DFT results

crystal, symmetry, method, net spin moment [μB/atom]
ZrIr5Te2 (zirconium iridium telluride), I4/mmm, PBE, 0.00
Be4SiN4, Pmma, PBE, 0.00
Sr2ZrGeO6, Fm-3m, r²SCAN, 0.00
Na2SnGe2O7, C2/c, r²SCAN, 0.00